{"formula": "gas-phase dissociative electron attachment e⁻ + GaMe2(nBu) → GaMe2 + nBu⁻", "xc": "r2SCAN-D4//ωB97X-D3(BJ)", "remark": "not checked against measurements", "thermochemical threshold energy at 0 K [eV]": 3.00}
{"formula": "the gas-phase dissociative ionization e⁻ + Ta(OH)4 → Ta(OH)3 + OH⁺ + 2 e⁻", "xc": "PBE0-D3(BJ)//ωB97X-D3(BJ)", "remark": "not checked against measurements", "thermochemical threshold energy at 0 K [eV]": 17.41}
{"formula": "polar dissociation of an isolated VS2 molecule to VS⁺ and S⁻ by electron impact", "xc": "ωB97M-V//ωB97X-D3(BJ)", "remark": "not checked against measurements; unsure, as CCSD(T) disagrees; spin-contaminated", "thermochemical threshold energy at 0 K [eV]": 9.23}
{"formula": "the gas-phase dissociative electron attachment e⁻ + AsCl2(SH) → AsCl(SH) + Cl⁻", "xc": "r2SCAN-D4//ωB97X-D3(BJ)", "remark": "not checked against measurements", "thermochemical threshold energy at 0 K [eV]": -0.43}